formula; case; theory; shortest adsorbate–surface N–Ru distance [Å]
MeNH2 adsorbed on Ru(0001), with a full layer of H in fcc hollows; coverage 0.99 per nm², intact; rev-vdW-DF2; 2.42